| Compound | Space group | Case | Functional | Result | measured |
|---|---|---|---|---|---|
| tetragonal CsMn2P2 | I4/mmm, No. 139 | - | SCAN | net spin moment 0.85 μ_B/atom | - |
| trigonal Si2CGe | P3m1, No. 156 | (11-20)-oriented surface, slab thickness = 8.5 Å | MACE-MPA-0 (machine-learned potential) | surface formation energy 0.66 J m⁻² | - |
| orthorhombic magnesium metasilicate | Ibam, No. 72 | - | PBEsol | CBM effective mass 0.49 m_e | - |
| δ′-NbN | P63/mmc | (10-10) surface, 5.2 Å film | BLYP | calculated energy band gap 0.00 eV | bulk NbN (phase not stated): band gap = 0 eV (a metal, no gap) |